First-principles data

1. bcc sulfur(VI) fluoride (space group Im$\bar{3}$m, #229), at p = 6 GPa: MS2 computed energy gap 7.78 eV